Calculated properties

1. hexagonal ZrMn6Sn6 intermetallic in P6/mmm, no. 191: RPBE (remark: on (0001)) double layer's capacitance in RPBE 16.3 μF/cm², potential of zero charge in RPBE -0.41 V
2. WGe2 in Pnma: RPBE (remark: on (102)) double layer's capacitance in RPBE 15.1 μF/cm², potential of zero charge in RPBE -0.37 V